crystal & system & functional & closest nonbonded contact between adsorbate N and surface B [Å] \\
\hline
pyridine adsorbed on a free monolayer of h-BN & coverage 0.74 per nm², intact & r2SCAN+rVV10 & 3.18 \\